First-principles data

We ran DFT-r2SCAN on a neutral O interstitial defect in La2Ru3Co (R-3m, #166) (24-atom cell, from the pure elements) (remark: doubtful: it includes the strain energy of another functional's geometry) and found that its formation energy is -1.81 eV.
When the (110) surface of Ba2EuReO6 (Fm-3m) (8.9 Å film) is calculated with DFT-PBEsol (remark: not the ground state), the density of states within about 0.2 eV of the Fermi level is 0.560 states/eV per atom, the spin polarisation near the Fermi level is 42.17 % and the largest spin moment on one atom is 6.404 μB.
We ran BLYP on BaPdSbO6 (P312) and found that its density of states within about 0.4 eV of the Fermi level is 0.637 states/eV per atom.
We ran r2SCAN+rVV10 on the (11-20) LiCrSe2 surface (P-3m1, #164) (10.9 Å film) and found that its largest spin moment on one atom is 3.078 μB.
When Ca4Cu3AgTe4F4 (I-42m, #121) is calculated with PBEsol+D3, the mean electron effective mass is 0.22 m_e.
When K2CuNbSe4 (Fddd, #70) is calculated with PET-OMAD-S+D3(BJ) (machine-learned potential), the volume is 25.7 Å³/atom.
We ran mBEEF on a neutral Ir vacancy (next to 10 Ir and 2 Zr) in ZrIr7 (Fm-3m, #225) (32-atom cell, Ir-rich) (remark: doubtful: it includes the strain energy of another functional's geometry) and found that its formation energy is 2.33 eV.
When Sc3CoGa3Sn2 (P-62m, #189) is calculated with MACE-MPA-0 (machine-learned potential), the lowest optical phonon at the zone centre (negative if imaginary) is 87.19 cm⁻¹.
When USSe (Pnma, #62) is calculated with DFT-r2SCAN, the volume is 22.3 Å³/atom.
When Pd20AgAu3 (I4/mmm, #139) is calculated with DFT-PBEsol, the volume is 14.9 Å³/atom.
When a neutral B interstitial defect in Ta4CuTe4Se4 (I-4m2, #119) (26-atom cell) is calculated with optB88-vdW, the density of states within about 0.4 eV of the Fermi level is 0.400 states/eV per atom.
When Ta substituting for W (site 1 of 2) in Mg3WO6 (R-3) (1 in 4) is calculated with DFT-r2SCAN, the net spin moment of the cell is 1 μB and the largest spin moment on one atom is 0.071 μB.
When Zr2Pd2Cu2GaIn (P-4m2, #115) is calculated with BEEF-vdW, the density of states within about 0.4 eV of the Fermi level is 0.440 states/eV per atom.
When InAlS2Se (Cmc21) is calculated with GW (G0W0 from PBE), the calculated smallest direct gap is 2.906 eV.
We ran DFT-PBEsol on Ti on the Mn site in CrMn2Si (Fm-3m, #225) (1 in 16) and found that its substitution energy is 0.62 eV.
We ran DFT-PBEsol on the (100) NpAl4 surface (Imma, #74) (8.8 Å film) (remark: not the ground state) and found that its largest spin moment on one atom is 3.709 μB.